First-principles data

crystal; system; method; remark; κL reduction at 300 K [%]; defect contribution to the thermal resistivity at 300 K [m K/kW]
4H-SiC; interstitial N atom (N_{i}), 4H polytype, neutral, 1 unpaired electron, 1e20 defects/cm³, averaged over directions; HSE06 (partly with r2SCAN force constants) + T-matrix and Boltzmann transport; "the same calculation in r2SCAN missed its lab check; leaves out scattering by the defect's spin or reorientation; from a small supercell, whose images affect the defect strongly"; 49; 2.0